[PET-OMat-S (machine-learned potential)] C15 NbCr2 (Fd-3m), +2% biaxial strain in the (111) plane, other dimensions held: strain energy Es = 15.70 meV atom⁻¹, average in-plane stress (tensile positive) = 8.805 GPa
[revPBE] K4ZnP2 (#166), +0.5% biaxial strain in the (0001) plane: strain energy Es = 0.285 meV atom⁻¹, average in-plane stress (tensile positive) = 0.237 GPa
[MACE-MPA-0 (machine-learned potential)] In3GaN2As2 (P-4m2), +2% biaxial strain in the (100) plane: strain energy Es = 4.565 meV atom⁻¹, average in-plane stress (tensile positive) = 1.746 GPa
[DFT-PBE] ordered Hg0.5Zn0.5Cl2, two-dimensional crystal, +3% uniaxial strain in its plane, at right angles to a shortest lattice vector: strain energy Es = 1.150 meV atom⁻¹, uniaxial membrane stress (negative in compression) = 0.300 N/m
[MACE-MPA-0 (machine-learned potential)] WMo3N4 (P-6m2), -4.5% uniaxial strain along [0001]: strain energy Es = 49.22 meV atom⁻¹, longitudinal stress in uniaxial tension (+) or compression (−) = -35.21 GPa
[DFT-PBE] Zr5Ge3 (P63/mcm), +3% uniaxial strain along [0001] (remark: doubtful): strain energy Es = 11.47 meV atom⁻¹
[PET-OMat-S (machine-learned potential)] GaAlNP (#156), +3% shear strain between [11-20] and [1-100]: strain energy Es = 2.851 meV atom⁻¹, τ = 1.967 GPa
[PET-OMat-S (machine-learned potential)] In5Sn (#12), -1.5% biaxial strain in the (010) plane (remark: doubtful: it relaxed to a cell whose proportions differ from the given one's by over 8%): strain energy Es = 2.240 meV atom⁻¹, average in-plane stress (tensile positive) = -0.839 GPa